DFT results

Within r2SCAN+D3(BJ), a sheet of gray As (R-3m) (4 layers) is found to have a work function of 4.3 eV. In experiments on As (R-3m), the work function is 3.75 eV (polycrystal, not well substantiated, photoelectric).
Within r²SCAN, a (010)-oriented slab of VMo₂ (approximately 11 Å thick, {110} in cubic notation) is found to have a density of states within about 0.2 eV of the Fermi level of 0.812 states/eV per atom.